Relaxed structures from a DFT study of the aqueous cleavage of the Ge-Si bond of GeH2-Si on an edge of a ten-atom cage cut from silicon and capped with H, as on a (100) face, with Si elsewhere (a cluster model of SiGe) by F⁻; 3 further explicit waters

They can include metastable forms and fragments. Learned potentials proposed many of the starting structures.

The reactants' complex (1 F, 1 Ge, 22 H, 3 O and 9 Si atoms, charge -1, singlet), relaxed in B3LYP-D4 in a continuum of water:
36
pbc="F F F"
Si 2.658 0.995 -2.592
Si 2.628 -1.293 -2.074
Si 3.503 -1.579 0.086
Si 2.184 -0.419 1.64
Si 2.137 1.863 1.1
Si 1.304 2.165 -1.074
Si -0.89 1.347 -1.24
Si -0.938 -0.924 -0.654
Si 0.421 -2.09 -2.172
Ge -0.043 -1.294 1.537
F -3.942 0.824 1.635
O -3.883 -1.637 2.44
O -1.949 2.174 2.603
O -4.695 0.639 -0.835
H 2.157 1.209 -3.979
H 4.056 1.506 -2.53
H 3.47 -2.04 -3.054
H 3.532 -3.027 0.435
H 4.905 -1.075 0.121
H 2.738 -0.603 3.012
H 3.51 2.434 1.187
H 1.28 2.591 2.077
H 1.319 3.619 -1.411
H -1.796 2.15 -0.379
H -1.352 1.489 -2.649
H -2.332 -1.447 -0.734
H 0.403 -3.546 -1.856
H -0.099 -1.922 -3.559
H -0.015 -2.814 1.818
H -0.923 -0.639 2.624
H -2.966 -1.799 2.703
H -3.891 -0.685 2.137
H -1.173 1.606 2.496
H -2.703 1.645 2.217
H -4.384 0.709 0.112
H -4.23 -0.133 -1.189

The products' complex (1 F, 1 Ge, 22 H, 3 O and 9 Si atoms, charge -1, singlet), relaxed in B3LYP-D4 in a continuum of water:
36
pbc="F F F"
Si -1.431 -2.989 -1.23
Si -2.872 -1.201 -0.755
Si -2.11 0.689 -1.919
Si 0.105 1.326 -1.449
Si 1.51 -0.553 -1.518
Si 0.712 -2.472 -0.428
Si 0.633 -2.33 1.911
Si -1.022 -0.887 2.743
Si -3.058 -0.998 1.576
Ge 0.145 2.694 0.511
F 2.52 2.689 -0.068
O -1.646 2.686 1.107
O 3.562 1.028 1.628
O 3.832 2.516 -2.28
H -1.379 -3.224 -2.7
H -1.927 -4.238 -0.587
H -4.235 -1.529 -1.271
H -3.031 1.836 -1.678
H -2.216 0.347 -3.368
H 0.533 2.204 -2.577
H 2.88 -0.237 -1.039
H 1.628 -0.93 -2.958
H 1.645 -3.588 -0.771
H 1.959 -1.897 2.44
H 0.371 -3.702 2.432
H -1.282 -1.24 4.169
H -3.775 -2.219 2.045
H -3.903 0.175 1.936
H 0.363 4.194 0.23
H 0.773 2.191 1.811
H -2.239 3.064 0.44
H -0.5 0.499 2.716
H 3.138 1.648 0.968
H 2.934 0.298 1.723
H 3.311 2.567 -1.427
H 4.073 1.583 -2.365

An intermediate (1 F, 1 Ge, 22 H, 3 O and 9 Si atoms, charge -1, singlet), relaxed in B3LYP-D4 in a continuum of water:
36
pbc="F F F"
Si -1.215 -3.185 -1.294
Si -2.886 -1.639 -0.743
Si -2.395 0.426 -1.755
Si -0.142 1.125 -1.796
Si 1.458 -0.594 -1.642
Si 0.794 -2.432 -0.351
Si 0.532 -1.875 1.917
Si -1.104 -0.23 2.323
Si -2.97 -1.466 1.599
Ge 0.461 2.93 -0.34
F 2.121 3.268 -1.251
O -1.468 2.75 0.994
O 4.298 2.16 -0.162
O 3.452 1.075 2.254
H -1.069 -3.345 -2.77
H -1.582 -4.523 -0.744
H -4.185 -2.087 -1.336
H -3.223 1.506 -1.142
H -2.806 0.349 -3.188
H 0.056 1.744 -3.143
H 2.736 -0.022 -1.136
H 1.718 -1.065 -3.034
H 1.846 -3.481 -0.529
H 1.897 -1.413 2.342
H 0.37 -3.188 2.624
H -1.237 -0.472 3.82
H -3.185 -2.865 2.099
H -4.253 -0.759 1.914
H -0.111 4.33 -0.598
H 1.116 2.696 1.023
H -2.308 2.727 0.506
H -1.395 1.85 1.442
H 4.545 1.423 -0.742
H 3.51 2.564 -0.596
H 2.904 0.297 2.064
H 3.72 1.423 1.371

An intermediate (1 F, 1 Ge, 22 H, 3 O and 9 Si atoms, charge -1, singlet), relaxed in B3LYP-D4 in a continuum of water:
36
pbc="F F F"
Si -3.765 1.395 -1.174
Si -2.269 2.78 -0.018
Si -1.7 1.803 2.044
Si -1.26 -0.506 2.001
Si -2.569 -1.717 0.475
Si -2.71 -0.654 -1.61
Si -0.581 -0.325 -2.556
Si 0.97 1.033 -1.401
Si -0.328 3.006 -1.316
Ge 1.032 -0.966 1.484
F 1.467 -2.258 2.766
O 4.208 -2.353 -0.448
O 4.148 -2.923 2.297
O 4.27 0.354 -0.989
H -4.157 2.063 -2.449
H -5.02 1.174 -0.396
H -2.95 4.076 0.299
H -0.509 2.49 2.621
H -2.821 2.003 3.009
H -1.48 -1.058 3.372
H -1.992 -3.087 0.355
H -3.938 -1.867 1.05
H -3.608 -1.492 -2.467
H -0.04 -1.704 -2.78
H -0.823 0.209 -3.935
H 0.507 0.598 0
H 0.438 4.153 -0.731
H -0.745 3.481 -2.673
H 1.327 -1.786 0.219
H 2.121 0.064 1.817
H 3.325 -2.631 -0.736
H 4.227 -1.38 -0.626
H 4.187 -2.704 1.338
H 3.222 -2.739 2.544
H 4.48 0.851 -0.182
H 3.337 0.62 -1.203
